Computed values

## triclinic Si5CGe4 [No. 1], Sb on the Ge site (site 4 of 4), sublattice concentration 1/12
PET-OMAD-S (machine-learned potential) results
energy of substitution: 1.0 eV

## triclinic Al3GaInP5 [No. 1], Ge on the Al site (site 2 of 3), sublattice concentration 1/12
mBEEF results
remark: doubtful: it includes the strain energy of another functional's geometry
energy of substitution: 2.6 eV